PBEsol+DMFT gives trigonal AlAgCo$_{2}$ (#156) (+2% uniaxial strain parallel to [1$\bar{1}$00]) a largest lasting moment of a d shell in the paramagnet of 1.301 μB, a largest instantaneous moment of a d shell of 1.782 μB and a mass enhancement of the quasiparticles of 3.026.